Calculated properties

LaHf3Bi5 (P-62m) / DFT-PBEsol / theoretical band gap 0.00 eV
NiPdSi2 (P21), P = 8 GPa / DFT-PBEsol / density of states at the Fermi level 0.242 states/eV per atom